Relaxed structures from a DFT study of interstitial Cu at the Ga core of the Lomer edge dislocation in GaAs (F-43m)

They can include metastable forms and reference structures, such as a clean host or a free molecule. Learned potentials proposed many of the starting structures, and made any amorphous part.

The defect in the dipole's cell (As280CuGa280, charge +1), relaxed in r2SCAN:
561
Lattice="19.9079 -20.1493 -2.0116 19.9108 20.1493 1.9971 0 0 16.0337" pbc="T T T"
Ga 11.853 -1.139 -0.066
Ga 19.936 -18.005 -0.008
As 22.031 -16.563 -0.01
As 18.066 -16.508 -0.009
Ga 24.43 -12.277 -0.006
Ga 20.436 -12.242 -0.008
Ga 16.544 -12.134 -0.008
Ga 12.633 -11.973 -0.008
As 26.52 -10.896 -0.009
As 22.452 -10.809 -0.008
As 10.619 -10.667 -0.008
As 14.638 -10.67 -0.009
As 18.529 -10.745 -0.008
Ga 8.635 -6.675 -0.009
Ga 12.601 -6.666 -0.011
Ga 16.498 -6.55 -0.009
Ga 20.375 -6.475 -0.008
Ga 24.386 -6.474 -0.008
Ga 28.472 -6.386 -0.008
Ga 32.578 -6.387 -0.008
As 10.614 -5.355 -0.011
As 6.726 -5.224 -0.01
As 14.499 -5.207 -0.01
As 18.363 -5.035 -0.007
As 22.328 -5.031 -0.008
As 26.364 -4.98 -0.009
As 34.687 -4.983 -0.01
As 30.526 -4.861 -0.009
Ga 9.343 -1.237 -0.044
Ga 5.399 -0.932 -0.013
Ga 1.497 -0.757 -0.002
Ga 15.734 -0.828 0.003
Ga 19.723 -0.747 -0.005
Ga 23.747 -0.702 -0.008
Ga 37.301 -0.706 -0.014
Ga 27.829 -0.623 -0.01
Ga 33.223 -0.624 -0.012
As 7.601 0.516 0.069
As 19.543 -19.405 1.996
Ga 18.287 -15.091 1.995
Ga 22.251 -15.137 1.996
As 20.323 -13.667 1.995
As 24.339 -13.732 1.997
As 16.474 -13.512 1.996
Ga 18.528 -9.351 1.996
Ga 22.456 -9.364 1.996
Ga 26.506 -9.402 1.996
Ga 10.62 -9.325 1.995
Ga 14.627 -9.324 1.995
As 8.61 -8.011 1.996
As 12.625 -8.005 1.995
As 16.575 -7.921 1.994
As 20.473 -7.897 1.996
As 24.471 -7.935 1.995
As 28.515 -7.884 1.997
Ga 10.626 -4.01 1.98
Ga 6.856 -3.844 1.975
Ga 14.373 -3.822 1.975
Ga 18.176 -3.628 2
Ga 22.145 -3.601 1.997
Ga 26.231 -3.525 1.996
Ga 34.819 -3.528 1.994
Ga 30.525 -3.368 1.996
As 8.811 -2.473 1.991
As 12.416 -2.453 1.954
As 5.088 -2.243 2.028
As 16.13 -2.212 2.006
As 20.065 -2.151 1.999
As 24.072 -2.121 1.997
As 36.978 -2.123 1.992
As 28.23 -2.026 1.995
As 32.822 -2.027 1.993
Ga 13.102 1.906 2.012
Ga 8.176 1.959 2.042
Ga 4.034 2.096 2.009
Ga 17.211 2.096 2.001
Ga 21.212 2.144 1.997
Ga 25.141 2.205 1.995
Ga 35.917 2.206 1.989
Ga 28.797 2.684 1.992
Ga 32.261 2.683 1.991
As 10.638 3.094 2.022
As 6.22 3.479 2.013
As 15.025 3.473 2.008
As 19.12 3.587 2
As 23.082 3.639 1.996
As 26.776 3.937 1.992
As 34.281 3.937 1.99
As 30.529 4.281 1.991
Ga 8.612 7.703 2.002
Ga 12.652 7.725 2.02
Ga 16.725 7.869 2.007
Ga 20.714 7.903 1.998
Ga 24.604 8.011 1.993
Ga 28.516 8.175 1.991
As 10.624 9.232 2.007
As 14.643 9.266 2.011
As 18.699 9.338 2.002
As 22.619 9.401 1.994
As 26.51 9.476 1.991
Ga 24.639 13.584 1.992
Ga 16.755 13.672 2.001
Ga 20.76 13.662 1.996
As 18.813 15.114 1.998
As 22.772 15.098 1.994
Ga 19.94 -18.002 4
As 22.034 -16.562 3.998
As 18.068 -16.508 3.999
Ga 24.427 -12.279 4.001
Ga 20.435 -12.242 3.999
Ga 16.543 -12.134 4
Ga 12.633 -11.972 4
As 26.513 -10.891 4.003
As 22.451 -10.809 4
As 10.619 -10.666 4
As 14.637 -10.668 3.999
As 18.528 -10.745 3.999
Ga 8.641 -6.661 3.994
Ga 12.6 -6.656 3.994
Ga 16.489 -6.543 3.991
Ga 20.374 -6.475 4.001
Ga 24.387 -6.475 4.001
Ga 28.472 -6.387 4.002
Ga 32.578 -6.388 4.002
As 10.618 -5.336 3.99
As 6.74 -5.203 3.986
As 14.494 -5.192 3.983
As 18.362 -5.036 4.003
As 22.328 -5.032 4.001
As 26.364 -4.981 4.001
As 34.688 -4.983 3.999
As 30.526 -4.862 4.001
Ga 9.415 -1.201 4.011
Ga 11.847 -1.216 3.997
Ga 5.538 -0.813 4.008
Ga 15.704 -0.82 4.009
Ga 1.522 -0.748 4.007
Ga 19.712 -0.746 4.003
Ga 23.742 -0.701 4
Ga 37.312 -0.702 3.994
Ga 27.827 -0.622 3.999
Ga 33.227 -0.623 3.996
As 7.742 0.54 4.012
As 13.507 0.533 4.015
As 3.662 0.696 4.009
As 17.576 0.696 4.005
As 21.602 0.744 4.001
As 25.633 0.817 4
As 35.423 0.818 3.994
As 29.285 1.345 3.996
As 31.771 1.346 3.995
Ga 10.622 4.63 4.032
Ga 6.397 4.924 4.019
Ga 14.846 4.912 4.013
Ga 18.898 5.009 4.004
Ga 22.861 5.055 4
Ga 26.686 5.309 3.996
Ga 34.372 5.31 3.994
Ga 30.53 5.58 3.995
As 8.585 6.206 4.014
As 12.66 6.206 4.016
As 16.807 6.412 4.008
As 20.824 6.479 4.002
As 24.673 6.635 3.997
As 28.521 6.841 3.995
As 32.537 6.842 3.993
Ga 10.619 10.739 4.011
Ga 14.644 10.752 4.014
Ga 18.688 10.779 4.006
Ga 22.615 10.792 3.999
Ga 26.52 10.819 3.995
As 16.678 12.215 4.008
As 20.67 12.245 4.003
As 24.568 12.22 3.996
As 12.63 12.265 4.009
Ga 18.993 16.543 4.003
Ga 22.948 16.498 4.004
As 21.075 17.992 4.002
As 19.542 -19.405 6.003
Ga 18.285 -15.091 6.003
Ga 22.248 -15.135 6.001
As 20.321 -13.666 6.003
As 24.339 -13.734 6.004
As 16.473 -13.511 6.004
Ga 22.454 -9.363 6.003
Ga 26.506 -9.404 6.01
Ga 10.62 -9.32 6.001
Ga 14.625 -9.319 6.001
Ga 18.524 -9.346 6.001
As 8.613 -8.002 5.999
As 12.624 -7.997 6
As 16.571 -7.913 5.998
As 20.472 -7.896 6.004
As 24.47 -7.936 6.006
As 28.515 -7.886 6.008
Ga 10.619 -4.014 6.001
Ga 6.849 -3.854 5.999
Ga 14.392 -3.852 6.002
Ga 18.174 -3.624 6.006
Ga 22.143 -3.6 6.005
Ga 26.23 -3.524 6.004
Ga 34.822 -3.526 6.002
Ga 30.525 -3.367 6.004
As 8.793 -2.497 5.998
As 12.444 -2.5 5.998
As 5.115 -2.216 6.001
As 16.124 -2.213 6.009
As 20.063 -2.15 6.006
As 24.07 -2.121 6.005
As 36.983 -2.121 5.998
As 28.23 -2.026 6.003
As 32.823 -2.026 6.001
Ga 8.182 1.924 6.016
Ga 13.069 1.915 6.018
Ga 4.043 2.104 6.012
Ga 17.197 2.099 6.009
Ga 21.205 2.145 6.005
Ga 25.138 2.206 6.004
Ga 35.919 2.207 5.997
Ga 28.796 2.683 6
Ga 32.261 2.683 5.999
As 10.621 3.099 6.029
As 6.233 3.47 6.012
As 15.008 3.469 6.013
As 19.112 3.586 6.008
As 23.078 3.639 6.004
As 26.775 3.936 6
As 34.282 3.937 5.998
As 30.528 4.281 5.999
Ga 8.602 7.714 6.019
Ga 12.636 7.709 6.022
Ga 16.716 7.862 6.012
Ga 20.71 7.901 6.006
Ga 24.603 8.011 6.001
Ga 28.516 8.175 5.999
As 10.62 9.233 6.017
As 14.632 9.256 6.015
As 18.692 9.333 6.008
As 22.617 9.399 6.002
As 26.509 9.476 5.999
Ga 24.655 13.598 5.992
Ga 16.758 13.673 6.012
Ga 20.765 13.665 6.007
As 18.816 15.115 6.008
As 22.778 15.1 6.009
Ga 19.932 -18.004 8.006
As 22.026 -16.562 8.004
As 18.063 -16.508 8.007
Ga 24.425 -12.276 8.005
Ga 20.432 -12.239 8.005
Ga 16.541 -12.132 8.007
Ga 12.632 -11.97 8.007
As 26.518 -10.9 8.016
As 22.449 -10.807 8.006
As 10.619 -10.662 8.006
As 14.636 -10.665 8.006
As 18.525 -10.741 8.006
Ga 8.639 -6.665 8.006
Ga 12.6 -6.66 8.007
Ga 16.497 -6.552 8.009
Ga 20.374 -6.474 8.009
Ga 24.386 -6.474 8.009
Ga 28.472 -6.386 8.01
Ga 32.579 -6.388 8.009
As 10.617 -5.345 8.007
As 6.731 -5.216 8.002
As 14.503 -5.208 8.011
As 18.362 -5.036 8.01
As 22.328 -5.031 8.009
As 26.364 -4.981 8.008
As 34.688 -4.983 8.006
As 30.526 -4.862 8.008
Ga 9.403 -1.225 8.006
Ga 11.838 -1.225 8.004
Ga 5.537 -0.821 8.001
Ga 15.698 -0.822 8.012
Ga 1.523 -0.747 8.013
Ga 19.709 -0.745 8.01
Ga 23.741 -0.701 8.008
Ga 37.311 -0.702 8.002
Ga 27.827 -0.622 8.007
Ga 33.226 -0.622 8.004
As 7.739 0.527 8.005
As 13.499 0.528 8.013
As 3.662 0.693 8.01
As 17.572 0.695 8.011
As 21.6 0.744 8.009
As 25.632 0.817 8.008
As 35.423 0.818 8.001
As 29.285 1.346 8.004
As 31.77 1.346 8.003
Ga 10.616 4.625 8.034
Ga 6.394 4.918 8.012
Ga 14.843 4.908 8.018
Ga 18.896 5.009 8.012
Ga 22.86 5.055 8.008
Ga 26.686 5.309 8.004
Ga 34.372 5.31 8.002
Ga 30.529 5.581 8.003
As 8.582 6.202 8.022
As 12.655 6.199 8.027
As 16.804 6.41 8.015
As 20.823 6.478 8.009
As 24.672 6.635 8.005
As 28.521 6.842 8.003
As 32.537 6.843 8.001
Ga 10.618 10.734 8.023
Ga 14.639 10.743 8.02
Ga 18.687 10.777 8.01
Ga 22.62 10.796 8.002
Ga 26.524 10.825 8
As 16.674 12.21 8.015
As 20.669 12.243 8.007
As 24.573 12.227 7.997
As 12.629 12.262 8.019
Ga 19 16.547 8.01
Ga 22.971 16.523 8.004
As 21.082 17.997 8.007
As 19.526 -19.407 10.009
Ga 18.281 -15.09 10.01
Ga 22.241 -15.136 10.006
As 20.317 -13.663 10.009
As 24.332 -13.728 10.008
As 16.471 -13.51 10.011
Ga 18.527 -9.35 10.014
Ga 22.456 -9.365 10.012
Ga 26.505 -9.402 10.015
Ga 10.62 -9.324 10.012
Ga 14.626 -9.322 10.012
As 8.611 -8.009 10.009
As 12.625 -8.003 10.012
As 16.575 -7.919 10.015
As 20.473 -7.897 10.013
As 24.47 -7.935 10.014
As 28.516 -7.886 10.015
Ga 10.617 -4.014 10.014
Ga 6.845 -3.858 10.008
Ga 14.387 -3.845 10.017
Ga 18.174 -3.625 10.013
Ga 22.143 -3.6 10.013
Ga 26.23 -3.524 10.012
Ga 34.819 -3.527 10.009
Ga 30.524 -3.367 10.011
As 8.79 -2.498 10.012
As 12.437 -2.49 10.017
As 5.088 -2.244 9.981
As 16.125 -2.213 10.015
As 20.064 -2.151 10.013
As 24.071 -2.121 10.012
As 36.977 -2.123 10.005
As 28.23 -2.026 10.011
As 32.821 -2.027 10.008
Ga 8.153 1.922 9.996
Ga 13.088 1.896 10.024
Ga 4.026 2.096 10.012
Ga 17.204 2.096 10.016
Ga 21.208 2.144 10.013
Ga 25.139 2.206 10.012
Ga 35.915 2.207 10.005
Ga 28.795 2.684 10.008
Ga 32.259 2.683 10.007
As 10.616 3.065 10.026
As 6.215 3.468 10.012
As 15.015 3.466 10.02
As 19.115 3.585 10.015
As 23.08 3.639 10.012
As 26.775 3.937 10.009
As 34.28 3.938 10.006
As 30.528 4.281 10.007
Ga 8.609 7.695 10.034
Ga 12.635 7.697 10.035
Ga 16.72 7.866 10.016
Ga 20.713 7.904 10.01
Ga 24.605 8.013 10.007
Ga 28.517 8.178 10.006
As 10.62 9.225 10.03
As 14.63 9.25 10.026
As 18.695 9.335 10.014
As 22.619 9.402 10.006
As 26.511 9.479 10.004
Ga 24.648 13.59 10.004
Ga 16.757 13.672 10.017
Ga 20.764 13.665 10.008
As 18.815 15.115 10.012
As 22.776 15.101 9.999
As 7.646 0.46 11.944
Ga 19.908 -18.008 12.014
As 21.983 -16.553 12.014
As 18.048 -16.505 12.015
Ga 24.431 -12.279 12.017
Ga 20.436 -12.243 12.016
Ga 16.543 -12.134 12.016
Ga 12.633 -11.972 12.017
As 26.519 -10.896 12.019
As 22.453 -10.811 12.016
As 10.619 -10.666 12.016
As 14.637 -10.669 12.016
As 18.529 -10.745 12.017
Ga 8.636 -6.673 12.014
Ga 12.6 -6.663 12.017
Ga 16.495 -6.549 12.02
Ga 20.374 -6.475 12.017
Ga 24.385 -6.473 12.017
Ga 28.472 -6.386 12.018
Ga 32.578 -6.387 12.017
As 10.614 -5.352 12.015
As 6.727 -5.225 12.007
As 14.499 -5.203 12.023
As 18.362 -5.035 12.017
As 22.327 -5.031 12.017
As 26.364 -4.981 12.016
As 34.686 -4.983 12.014
As 30.525 -4.861 12.016
Ga 9.396 -1.218 12.018
Ga 11.839 -1.197 12.017
Ga 5.464 -0.869 11.976
Ga 1.499 -0.756 12.018
Ga 15.708 -0.821 12.016
Ga 19.716 -0.746 12.017
Ga 23.744 -0.702 12.016
Ga 37.301 -0.705 12.009
Ga 27.828 -0.623 12.015
Ga 33.223 -0.623 12.012
As 13.527 0.533 12.034
As 3.628 0.685 12.012
As 17.586 0.692 12.018
As 21.608 0.743 12.016
As 25.636 0.816 12.016
As 35.415 0.818 12.009
As 29.284 1.346 12.013
As 31.769 1.346 12.011
Ga 10.639 4.562 12.035
Ga 6.385 4.928 11.994
Ga 14.866 4.911 12.021
Ga 18.907 5.01 12.018
Ga 22.865 5.056 12.016
Ga 26.688 5.31 12.012
Ga 34.37 5.311 12.01
Ga 30.529 5.582 12.011
As 8.595 6.171 12.047
As 12.66 6.179 12.045
As 16.818 6.418 12.018
As 20.83 6.483 12.015
As 24.675 6.637 12.012
As 28.522 6.844 12.01
As 32.536 6.845 12.009
Ga 10.619 10.736 12.029
Ga 14.642 10.747 12.025
Ga 18.687 10.777 12.018
Ga 22.615 10.791 12.012
Ga 26.52 10.821 12.01
As 16.676 12.212 12.021
As 20.668 12.244 12.012
As 24.568 12.22 12.007
As 12.63 12.263 12.025
Ga 18.993 16.544 12.016
Ga 22.951 16.504 12.001
As 21.072 17.992 12.01
As 19.527 -19.406 14.022
Ga 18.285 -15.091 14.021
Ga 22.248 -15.137 14.023
As 20.322 -13.666 14.021
As 24.342 -13.731 14.023
As 16.474 -13.511 14.021
Ga 18.529 -9.351 14.021
Ga 22.457 -9.365 14.021
Ga 26.506 -9.402 14.022
Ga 10.619 -9.326 14.021
Ga 14.628 -9.325 14.021
As 8.609 -8.011 14.019
As 12.625 -8.007 14.02
As 16.576 -7.921 14.022
As 20.474 -7.897 14.021
As 24.471 -7.935 14.021
As 28.516 -7.885 14.022
Ga 10.612 -4.026 14.021
Ga 6.83 -3.88 14.016
Ga 14.386 -3.838 14.027
Ga 18.174 -3.625 14.021
Ga 22.144 -3.6 14.021
Ga 26.23 -3.524 14.02
Ga 34.817 -3.528 14.018
Ga 30.524 -3.367 14.02
As 8.776 -2.516 14.002
As 12.421 -2.491 14.012
As 5.078 -2.259 13.988
As 16.127 -2.21 14.023
As 20.064 -2.151 14.022
As 24.071 -2.121 14.021
As 36.975 -2.123 14.015
As 28.23 -2.026 14.02
As 32.82 -2.027 14.018
Ga 7.69 1.75 13.983
Ga 13.225 1.949 14.035
Ga 3.952 2.087 14.017
Ga 17.257 2.098 14.024
Ga 21.229 2.144 14.021
Ga 25.148 2.205 14.02
Ga 35.906 2.206 14.014
Ga 28.798 2.684 14.017
Ga 32.257 2.683 14.015
As 6.089 3.53 14.023
As 15.119 3.494 14.029
As 19.152 3.592 14.023
As 23.094 3.641 14.02
As 26.78 3.938 14.017
As 34.275 3.939 14.014
As 30.528 4.282 14.015
Ga 8.608 7.702 14.037
Ga 12.644 7.71 14.035
Ga 16.722 7.865 14.026
Ga 20.713 7.902 14.021
Ga 24.604 8.012 14.017
Ga 28.516 8.176 14.015
As 10.622 9.228 14.033
As 14.637 9.257 14.029
As 18.696 9.336 14.023
As 22.618 9.4 14.017
As 26.509 9.477 14.014
Ga 24.641 13.584 14.013
Ga 16.755 13.672 14.025
Ga 20.759 13.661 14.017
As 18.812 15.113 14.02
As 22.77 15.095 14.007
As 10.892 3.051 14.124
Cu 9.824 1.137 15.058
As 13.572 0.548 16.031
As 3.632 0.694 16.034
As 17.599 0.696 16.03
As 21.612 0.744 16.027
As 25.638 0.817 16.025
As 35.417 0.818 16.019
As 29.285 1.346 16.021
As 31.77 1.346 16.02
Ga 14.877 4.917 16.041
Ga 18.911 5.01 16.03
Ga 22.867 5.055 16.025
Ga 26.689 5.309 16.021
Ga 34.372 5.31 16.019
Ga 30.53 5.581 16.02
As 8.613 6.181 16.031
As 16.826 6.421 16.036
As 20.833 6.482 16.027
As 24.676 6.636 16.022
As 28.523 6.843 16.02
As 32.538 6.843 16.018
Ga 10.62 10.738 16.035
Ga 14.642 10.748 16.034
Ga 18.687 10.777 16.028
Ga 22.614 10.791 16.022
Ga 26.519 10.819 16.02
As 16.676 12.213 16.03
As 20.668 12.244 16.024
As 24.567 12.22 16.019
As 12.631 12.265 16.033
Ga 18.989 16.542 16.026
Ga 22.937 16.491 16.015
As 21.068 17.99 16.022
Ga 10.705 4.633 16.073
Ga 6.404 4.928 16.058
As 12.697 6.226 16.053
